Simulation summary

reaction Al(EtCp)I2* → AlI2* + (EtCp)* on Al/Ir-terminated IrAl(110); rev-vdW-DF2 (remark: further bonds break past the saddle); breaking Al-C bond distance at the TS: 3.43 Å; modulus of the imaginary harmonic frequency of the transition structure on a rigid slab: 127 cm-1; net charge on the adsorbate at the saddle point (Bader partitioning): -0.17 e
dissociation of adsorbed Al(CH3CH(CH2)CH3)Cl2 into adsorbed AlCl2 and adsorbed CH3CH(CH2)CH3 on Al/Ru-terminated RuAl(110); rev-vdW-DF2; breaking Al-C bond distance at the TS: 2.33 Å; modulus of the imaginary harmonic frequency of the transition structure on a rigid slab: 103 cm-1; net charge on the adsorbate at the saddle point (Bader partitioning): 0.08 e; change in forward activation energy on including zero-point energy: -0.01 eV
the reaction Al(C2H5)2(hfac)* → Al(C2H5)(hfac)* + C2H5* on Al/Cu-terminated θ-CuAl2(101), hfac: hexafluoroacetylacetonate; rev-vdW-DF2 (remark: an earlier saddle may be higher; further bonds break past the saddle); breaking Al-C bond distance at the TS: 2.73 Å; modulus of the imaginary harmonic frequency of the transition structure on a rigid slab: 39 cm-1; net charge on the adsorbate at the saddle point (Bader partitioning): -1.44 e; change in forward activation energy on including zero-point energy: -0.02 eV
Al(CH3CH(CH2)CH3)F* → AlF* + CH3CH(CH2)CH3* on the Al-terminated D0_23-ZrAl3(110) surface; rev-vdW-DF2; breaking Al-C bond distance at the TS: 2.37 Å; modulus of the imaginary harmonic frequency of the transition structure on a rigid slab: 16 cm-1; net charge on the adsorbate at the saddle point (Bader partitioning): -0.76 e; change in forward activation energy on including zero-point energy: -0.02 eV